Q: What does DFT-LDA give for tetragonal MoPd$_4$ [I4/m] (biaxially strained by +3% in the (001) plane, cell otherwise fixed)?
A: The calculated band gap E$_g$ is 0.0 eV.

Task: estimate the DSH result for trigonal KHf$_2$N$_3$ [P$\bar{3}$m1].
Answer: calculated band gap E$_g$ 3.1 eV